Computed values

When CH3NCH2* on Al3Ti(110) (Al-terminated) with 11.4 C per nm² pre-adsorbed (lateral cell area: 1.4 nm²) is calculated with rev-vdW-DF2 (remark: the surface itself rearranges; may include a further rebuilding of the surface), the work function shift upon adsorption is -0.31 eV and the highest harmonic wavenumber of the adsorbate is 2949 1/cm.
When one impact of a neutral 15 eV Ar atom on clean MgO(100) surface (incident along the normal, aimed at a point 0.1 Å from the middle of the widest gap between the top atoms, on a line that passes 1.40 Å from O at the top and 1.45 Å from Mg at the top, slab at 0 K, depths below the host's highest atom, negative above it) is calculated with r2SCAN molecular dynamics (remark: the total energy wasn't well conserved; one trajectory, not a mean), the projectile's kinetic energy 74 fs into the simulation is 0.17 eV, the projectile's kinetic energy 107 fs into the simulation is 2.14 eV, the projectile's kinetic energy 125 fs into the simulation is 4.30 eV, the projectile's kinetic energy 138.7 fs into the simulation is 5.06 eV, the projectile's kinetic energy 151.8 fs into the simulation is 5.10 eV and the projectile's kinetic energy 164.9 fs into the simulation is 5.07 eV.